DFT results

tetragonal Ba₃SrCu₂O₄Se₂ (I4mm, #107) was studied in hybrid DFT (HSE06), where its N(E) within ~0.4 eV of E_F equals 0.238 states/eV per atom and its mixing energy relative to Ba₂CuO₂Se and Sr₂CuO₂Se in the P4/mmm structure equals 5.009 meV/atom. fcc Ru was studied in DFT-PBEsol, where its N(E) within ~0.4 eV of E_F equals 1.082 states/eV per atom, its Voigt–Reuss–Hill shear modulus equals 198.2 GPa, its VRH-averaged elastic modulus E equals 498.7 GPa, its elastic modulus C11 equals 520.4 GPa, its elastic modulus C12 equals 256.0 GPa and its elastic modulus C44 equals 259.9 GPa. When Ru (P63/mmc) is measured, the Young's modulus is 430 GPa. When Ru (hcp, P63/mmc) is measured, the shear modulus is 171 GPa (298 K, approximate). Within DFT (LDA), orthorhombic Sc₂AlGa (Amm2, #38) is found to have a N(E) within ~0.4 eV of E_F of 0.962 states/eV per atom. Within DFT (LDA), Ba2Zn4Al2SiGe (Amm2) is found to have a N(E) within ~0.4 eV of E_F of 0.334 states/eV per atom. rhombohedral CoF₃ (R3̄c, #167) was studied in r2SCAN+rVV10 (remark: doubtful: the run may have ended in a false, metastable or unconverged electronic or spin state), where its N(E) within ~0.4 eV of E_F equals 0.339 states/eV per atom and its spin polarisation in the vicinity of the Fermi level equals -91.42 %. Within optB88-vdW, tetragonal Nb₂Ni₄Al₃Ge₃ (I4/mmm, #139) (at 5 GPa) is found to have a N(E) within ~0.4 eV of E_F of 0.351 states/eV per atom. orthorhombic Zr₂Se (Cmcm, #63) was studied in HSEsol, where its N(E) within ~0.4 eV of E_F equals 0.421 states/eV per atom. Within mBEEF, monoclinic TiNbC (Cm, #8) is found to have a N(E) within ~0.4 eV of E_F of 0.668 states/eV per atom. Within DFT (r2SCAN), trigonal TaGeAs (P3₂12, #153) is found to have a N(E) within ~0.4 eV of E_F of 0.409 states/eV per atom, a Voigt–Reuss–Hill shear modulus of 80.06 GPa, a VRH-averaged elastic modulus E of 204.9 GPa, a maximum zone-centre phonon frequency ω_max of the modelled cell of 235.0 cm⁻¹, a mixing energy relative to TaGe₂ and TaAs₂ in the P6222 structure of 5.727 meV/atom and a Poisson's ratio (Hill) of 0.279. trigonal In₃Al₃N₂Sb₄ (P3m1, #156) was studied in hybrid DFT (HSE06), where its N(E) within ~0.4 eV of E_F equals 0.144 states/eV per atom. AcZn2PAs2N2 (Fmm2) was studied in AM05+SOC, where its N(E) within ~0.4 eV of E_F equals 0.142 states/eV per atom. monoclinic Ca₂HfZrSb₄ (P2/m, #10) was studied in hybrid DFT (HSE06), where its N(E) within ~0.4 eV of E_F equals 0.163 states/eV per atom. orthorhombic Ti₂MoWGe₄Si₄ (C222, #21) was studied in DFT (LDA), where its N(E) within ~0.4 eV of E_F equals 0.382 states/eV per atom. Within LAK, HfRu2TiO8 (Cmm2) (on the lattice of HfZr2TiO8) is found to have a N(E) within ~0.4 eV of E_F of 0.487 states/eV per atom. Within rev-vdW-DF2, tetragonal Ba₆InGaO₁₀ (I4̄2m, #121) is found to have a N(E) within ~0.4 eV of E_F of 1.101 states/eV per atom. Within DFT-PBEsol, Ti6TaSiC4 (P-6m2) is found to have a N(E) within ~0.4 eV of E_F of 0.449 states/eV per atom. tetragonal Pd₃PtSi₂ (I4̄2d, #122) was studied in DFT-PBEsol, where its N(E) within ~0.4 eV of E_F equals 0.376 states/eV per atom, its Voigt–Reuss–Hill shear modulus equals 56.07 GPa, its VRH-averaged elastic modulus E equals 153.3 GPa, its maximum zone-centre phonon frequency ω_max of the modelled cell equals 406.0 cm⁻¹, its Poisson's ratio (Hill) equals 0.367 and its polycrystalline P-wave velocity equals 5.064 km s⁻¹. orthorhombic HfZr₅AuSn (Pmm2, #25) was studied in DFT (LDA), where its N(E) within ~0.4 eV of E_F equals 0.872 states/eV per atom. cubic Pt₂Mg₃In (Pn3̄m, #224) was studied in DFT-PBEsol (remark: doubtful), where its N(E) within ~0.4 eV of E_F equals 0.391 states/eV per atom and its mixing energy relative to PtIn₂ and PtMg₂ in the Fm3̄m structure equals -22.48 meV/atom. orthorhombic Sc₂Mg (Cmcm, #63) was studied in hybrid DFT (HSE06), where its N(E) within ~0.4 eV of E_F equals 0.958 states/eV per atom. Within HSE12, trigonal Pt₂PdAu₃ (P3̄m1, #164) is found to have a N(E) within ~0.4 eV of E_F of 0.367 states/eV per atom. hexagonal Ni₃Sn was studied in hybrid DFT (HSE06), where its N(E) within ~0.4 eV of E_F equals 0.383 states/eV per atom. Within DFT-PBEsol, monoclinic In₂Ga₄AsP₃Bi₂ (C2, #5) is found to have a N(E) within ~0.4 eV of E_F of 0.131 states/eV per atom and a maximum zone-centre phonon frequency ω_max of the modelled cell of 321.4 cm⁻¹. SrCu3SO3 (Pm) was studied in r2SCAN+D3(BJ)-ATM, where its N(E) within ~0.4 eV of E_F equals 0.305 states/eV per atom. monoclinic Ti₄MoWAl₆ (C2/m, #12) (+0.8% axial strain in the [010] direction) was studied in SCAN+rVV10, where its N(E) within ~0.4 eV of E_F equals 0.578 states/eV per atom. Within hybrid DFT (HSE06), tetragonal Ga₂SbBi (I4̄2d, #122) is found to have a N(E) within ~0.4 eV of E_F of 0.028 states/eV per atom. monoclinic SbN₂S₂ (C2/m, #12) was studied in rVV10, where its N(E) within ~0.4 eV of E_F equals 0.381 states/eV per atom. Within revTPSS, monoclinic MoWS₆ (C2/m, #12) is found to have a N(E) within ~0.4 eV of E_F of 0.588 states/eV per atom. Within TPSS, cubic Pd₆SnPb (Fm3̄m, #225) is found to have a N(E) within ~0.4 eV of E_F of 0.434 states/eV per atom. MoW2Ru3Ni6 (C2/m) was studied in DFT (r2SCAN), where its N(E) within ~0.4 eV of E_F equals 0.768 states/eV per atom, its maximum zone-centre phonon frequency ω_max of the modelled cell equals 256.0 cm⁻¹ and its mixing energy relative to WRuNi₂ and MoRuNi₂ in the P4/mmm structure equals -0.894 meV/atom. monoclinic Sc₆Bi₄SeS (C2/m, #12) was studied in SCAN, where its N(E) within ~0.4 eV of E_F equals 0.439 states/eV per atom. Within DFT (LDA), LaNi (P21/m) is found to have a N(E) within ~0.4 eV of E_F of 0.875 states/eV per atom.